Simulation summary

Crystal	System	Method	Remark	ΔE<sub>B</sub>(Ga 1s, initial state) with respect to the pristine-film Ga average [eV]	Initial-state Ga 1s core-level shift (CLS) from the same atom's binding energy in the pristine structure [eV]
amorphous Ga-Zn oxide (Ga:Zn = 5:1)	Ga atom (with a share of the trapped electrons; neighbours O at 1.91, 1.91 and 2.05 Å; nearest metal Ga at 2.47 Å; 2.55 Å from the defect) at interstitial H (charge -1; as a hydroxyl; nearest metals Ga at 2.3 Å, Zn at 2.4 Å, Ga at 2.6 Å, Ga at 3.1 Å and Zn at 3.2 Å)	r2SCAN	not checked against measurements; a learned potential made the glass; metals trap two of the electrons; without the cell's charged background, about 0.2 eV higher per unit of positive charge; with the core hole its sign may differ	-0.03	-0.11
amorphous Ga-Zn oxide (Ga:Zn = 1:2)	Ga atom (bonded to 4 O; 3.46 Å from the defect) at an O vacancy (charge 0; the missing O was bonded to 2 Ga and 2 Zn; nearest metals Ga at 1.5 Å, Zn at 1.5 Å, Ga at 1.9 Å, Zn at 2.9 Å and Ga at 3.5 Å)	r2SCAN	not checked against measurements; a learned potential made the glass; with the core hole its sign may differ	0.12	-0.06
a-GaZnO (Ga:Zn = 2:1)	Ga atom (bonded to 4 O; to 5 O without the defect; 2.50 Å from the defect) at an O vacancy with one H 2.3 Å away (charge -1; as H on metal; the missing O was bonded to 2 Ga and 1 Zn; the metals nearest to the vacant site are Zn at 1.2 Å, Ga at 1.7 Å, Ga at 2.5 Å, Ga at 3.0 Å and Ga at 3.1 Å)	r2SCAN	not checked against measurements; a learned potential made the glass; metals trap two of the electrons; without the cell's charged background, about 0.2 eV higher per unit of positive charge; with the core hole its sign may differ	0.38	0.12
amorphous indium gallium zinc oxide with an atomic ratio of In:Ga:Zn = 1:1:4	Ga atom (neighbours O at 1.83, 1.85 and 1.87 Å; H at 1.61 Å; nearest metal Zn at 3.02 Å; 1.61 Å from the defect) at an O vacancy holding one H (charge +1; as H on metal; the missing O was bonded to 2 Ga and 2 Zn; nearest metals Ga at 1.8 Å, Ga at 1.9 Å, Zn at 2.5 Å, Zn at 2.7 Å and Zn at 3.3 Å)	r2SCAN	not checked against measurements; a learned potential made the glass; includes a lasting rearrangement of the glass; without the cell's charged background, about 0.2 eV higher per unit of positive charge; with the core hole its sign may differ	0.48	0.30
amorphous In-Ga-Zn oxide (In:Ga:Zn = 1:3:6)	Ga atom (bonded to 4 O; 3.97 Å from the defect) at an O vacancy (charge +2; the missing O was bonded to 4 Zn; nearest metals Zn at 2.4 Å, Zn at 2.8 Å, Zn at 3.0 Å, Zn at 3.1 Å and Ga at 3.6 Å)	r2SCAN	not checked against measurements; a learned potential made the glass; includes a lasting rearrangement of the glass; without the cell's charged background, about 0.2 eV higher per unit of positive charge; with the core hole its sign may differ	-0.30	-0.03
a-InGaO (In:Ga = 2:1)	Ga atom (bonded to 4 O; 3.73 Å from the defect) at an O vacancy holding two H (charge +2; as one H on metal and a hydroxyl; the missing O was bonded to 2 In and 1 Ga; nearest metals Ga at 1.9 Å, In at 2.2 Å, In at 2.2 Å, In at 3.4 Å and In at 3.7 Å)	r2SCAN	not checked against measurements; a learned potential made the glass; without the cell's charged background, about 0.2 eV higher per unit of positive charge; with the core hole its sign may differ	-0.38	-0.01
a-GaZnO (Ga:Zn = 1:1)	Ga atom (bonded to 4 O; 3.89 Å from the defect) at an O vacancy (charge +2; the missing O was bonded to 2 Ga and 1 Zn; nearest metals Ga at 1.8 Å, Zn at 2.5 Å, Ga at 2.6 Å, Ga at 2.7 Å and Ga at 3.4 Å)	r2SCAN	not checked against measurements; a learned potential made the glass; includes a lasting rearrangement of the glass; without the cell's charged background, about 0.2 eV higher per unit of positive charge; with the core hole its sign may differ	-0.10	0.12
amorphous In-Ga oxide (In:Ga = 1:2)	Ga atom (neighbours O at 1.84, 1.95, 1.99 and 2.02 Å; H at 1.71 Å; nearest metal Ga at 2.97 Å; 1.71 Å from the defect) at an O vacancy holding one H (charge +1; as H on metal; the missing O was bonded to 3 In and 1 Ga; nearest metals Ga at 1.9 Å, In at 2.1 Å, In at 2.3 Å, In at 2.7 Å and In at 3.6 Å)	r2SCAN	not checked against measurements; a learned potential made the glass; without the cell's charged background, about 0.2 eV higher per unit of positive charge; with the core hole its sign may differ	0.64	0.34
amorphous indium gallium zinc oxide with an atomic ratio of In:Ga:Zn = 1:3:2	Ga atom (bonded to 4 O; 3.79 Å from the defect) at an O vacancy (charge +2; the missing O was bonded to 2 Ga; nearest metals Ga at 1.6 Å, Ga at 2.7 Å, Zn at 2.8 Å, Ga at 3.1 Å and In at 3.5 Å)	r2SCAN	not checked against measurements; a learned potential made the glass; includes a lasting rearrangement of the glass; without the cell's charged background, about 0.2 eV higher per unit of positive charge; with the core hole its sign may differ	0.42	0.15
amorphous form of Ga<sub>2</sub>O<sub>3</sub>	Ga atom (bonded to 4 O; 3.42 Å from the defect) at interstitial H (charge +1; as a hydroxyl; nearest metals Ga at 2.5 Å, Ga at 2.5 Å, Ga at 2.6 Å, Ga at 2.8 Å and Ga at 2.8 Å)	r2SCAN	not checked against measurements; a learned potential made the glass; without the cell's charged background, about 0.2 eV higher per unit of positive charge; with the core hole its sign may differ	-0.24	0.06
amorphous indium gallium zinc oxide with an atomic ratio of In:Ga:Zn = 2:3:1	Ga atom (bonded to 4 O; 3.06 Å from the defect) at an O vacancy holding two H (charge 0; as two H on metals; the missing O was bonded to 1 In, 2 Ga and 1 Zn; nearest metals Ga at 2.0 Å, Ga at 2.2 Å, In at 2.3 Å, Zn at 2.8 Å and Ga at 3.4 Å)	r2SCAN	not checked against measurements; a learned potential made the glass; with the core hole its sign may differ	0.00	-0.14
a-InGaO (In:Ga = 1:1)	Ga atom (neighbours O at 1.81, 1.88 and 1.97 Å; H at 1.56 Å; nearest metal Ga at 2.77 Å; 1.56 Å from the defect) at an O vacancy holding one H (charge -1; as H on metal; the missing O was bonded to 1 In and 2 Ga; nearest metals Ga at 2.0 Å, Ga at 2.2 Å, In at 2.3 Å, In at 2.8 Å and In at 3.5 Å)	r2SCAN	not checked against measurements; a learned potential made the glass; metals trap two of the electrons, and in HSE06 such forms are almost never as stable as charge +1; includes a lasting rearrangement of the glass; without the cell's charged background, about 0.2 eV higher per unit of positive charge; with the core hole its sign may differ	0.53	0.51
amorphous indium gallium zinc oxide with an atomic ratio of In:Ga:Zn = 3:2:1	Ga atom (bonded to 4 O; 3.36 Å from the defect) at interstitial H (charge -1; as H on metal; nearest metals Ga at 1.5 Å, In at 2.3 Å, Ga at 3.4 Å, Ga at 3.7 Å and Zn at 3.8 Å)	r2SCAN	not checked against measurements; a learned potential made the glass; usually not the lowest form at this charge; includes a lasting rearrangement of the glass; without the cell's charged background, about 0.2 eV higher per unit of positive charge; with the core hole its sign may differ	0.24	0.12
amorphous InGaZnO4 (cooled at 3 K/ps)	Ga atom (bonded to 4 O; 2.32 Å from the defect) at an O vacancy holding two H (charge 0; as two H on metals; the missing O was bonded to 2 In and 2 Zn; nearest metals In at 2.0 Å, Zn at 2.0 Å, Zn at 2.2 Å, In at 2.7 Å and Ga at 3.3 Å)	r2SCAN	not checked against measurements; a learned potential made the glass; with the core hole its sign may differ	0.20	0.29
amorphous indium gallium zinc oxide with an atomic ratio of In:Ga:Zn = 3:1:2	Ga atom (bonded to 4 O; 3.14 Å from the defect) at an O vacancy with one H 2.8 Å away (charge -1; as H on metal; the missing O was bonded to 2 In, 1 Ga and 1 Zn; the metals nearest to the vacant site are In at 1.5 Å, In at 2.1 Å, Zn at 2.2 Å, Ga at 2.2 Å and Ga at 3.4 Å)	r2SCAN	not checked against measurements; a learned potential made the glass; metals trap two of the electrons, and in HSE06 such forms are almost never as stable as charge +1; without the cell's charged background, about 0.2 eV higher per unit of positive charge; with the core hole its sign may differ	-0.25	0.09
a-InGaO (In:Ga = 1:5)	Ga atom (bonded to 4 O; 2.66 Å from the defect) at an O vacancy holding two H (charge +2; as one H on metal and a hydroxyl; the missing O was bonded to 3 Ga; nearest metals Ga at 1.9 Å, Ga at 1.9 Å, Ga at 3.1 Å, Ga at 3.8 Å and Ga at 3.9 Å)	r2SCAN	not checked against measurements; a learned potential made the glass; without the cell's charged background, about 0.2 eV higher per unit of positive charge; with the core hole its sign may differ	0.58	0.08
amorphous indium gallium zinc oxide with an atomic ratio of In:Ga:Zn = 1:2:1	Ga atom (bonded to 4 O; 3.27 Å from the defect) at interstitial H (charge +1; as a hydroxyl; nearest metals Ga at 2.3 Å, Ga at 2.6 Å, In at 2.7 Å, Ga at 2.8 Å and In at 3.0 Å)	r2SCAN	not checked against measurements; a learned potential made the glass; without the cell's charged background, about 0.2 eV higher per unit of positive charge; with the core hole its sign may differ	0.02	0.07
amorphous indium gallium zinc oxide with an atomic ratio of In:Ga:Zn = 4:1:1	Ga atom (bonded to 5 O; 3.86 Å from the defect) at interstitial H (charge -1; as a hydroxyl; nearest metals In at 2.6 Å, In at 2.6 Å, In at 2.7 Å, Ga at 3.1 Å and In at 3.1 Å)	r2SCAN	not checked against measurements; a learned potential made the glass; metals trap two of the electrons, and in HSE06 such forms are almost never as stable as charge +1; includes a lasting rearrangement of the glass; without the cell's charged background, about 0.2 eV higher per unit of positive charge; with the core hole its sign may differ	-0.06	-0.05
amorphous In-Ga-Zn oxide (In:Ga:Zn = 2:1:1)	Ga atom (bonded to 4 O; 3.73 Å from the defect) at an O vacancy holding one H (charge -1; as H on metal; the missing O was bonded to 3 In and 1 Zn; nearest metals Zn at 1.7 Å, In at 1.9 Å, In at 2.0 Å, In at 2.4 Å and Ga at 3.7 Å)	r2SCAN	not checked against measurements; a learned potential made the glass; it may ionize in a larger cell; metals trap two of the electrons, and in HSE06 such forms are almost never as stable as charge +1; without the cell's charged background, about 0.2 eV higher per unit of positive charge; with the core hole its sign may differ	-0.51	-0.12
a-InGaO (In:Ga = 3:1)	Ga atom (bonded to 5 O; 3.92 Å from the defect) at an O vacancy (charge +2; the missing O was bonded to 2 In and 1 Ga; nearest metals In at 2.3 Å, Ga at 2.3 Å, In at 2.4 Å, Ga at 3.2 Å and In at 3.4 Å)	r2SCAN	not checked against measurements; a learned potential made the glass; includes a lasting rearrangement of the glass; without the cell's charged background, about 0.2 eV higher per unit of positive charge; with the core hole its sign may differ	0.16	0.01
amorphous indium gallium zinc oxide with an atomic ratio of In:Ga:Zn = 2:1:2	Ga atom (bonded to 5 O; 3.27 Å from the defect) at an O vacancy holding two H (charge +2; as one H on metal and a hydroxyl; the missing O was bonded to 2 In and 1 Zn; nearest metals In at 1.8 Å, Zn at 2.5 Å, Zn at 2.7 Å, In at 2.8 Å and Zn at 3.2 Å)	r2SCAN	not checked against measurements; a learned potential made the glass; the structure isn't a minimum in HSE06; includes a lasting rearrangement of the glass; without the cell's charged background, about 0.2 eV higher per unit of positive charge; with the core hole its sign may differ	0.16	0.02
amorphous indium gallium zinc oxide with an atomic ratio of In:Ga:Zn = 1:4:1	Ga atom (bonded to 4 O; 3.96 Å from the defect) at an O vacancy (charge 0; the missing O was bonded to 3 In and 1 Ga; nearest metals Ga at 1.6 Å, In at 1.8 Å, In at 2.6 Å, In at 2.7 Å and Ga at 3.2 Å)	r2SCAN	not checked against measurements; a learned potential made the glass; with the core hole its sign may differ	0.05	-0.09
a-GaZnO (Ga:Zn = 1:5)	Ga atom (with a share of the trapped electrons; neighbours O at 1.86, 1.90 and 1.92 Å; nearest metal Ga at 2.55 Å; 1.46 Å from the defect) at an O vacancy (charge 0; the missing O was bonded to 2 Ga and 1 Zn; nearest metals Ga at 1.5 Å, Ga at 1.5 Å, Zn at 2.1 Å, Zn at 3.0 Å and Zn at 3.4 Å)	r2SCAN	not checked against measurements; a learned potential made the glass; with the core hole its sign may differ	0.30	0.29